{"compound": "bare GaAs(110)", "system": "W atom (bonded to 6 F, and to As of the surface) of intact adsorbed WF6, coverage 0.74 per nm²", "method": "r²SCAN ΔSCF on r²SCAN+rVV10 geometries", "remark": "not checked against measurements; less sure for a transition metal in a compound", "W 4f7/2 initial-state shift vs. W bound to 6 F in WF6(g) [eV]": -1.07}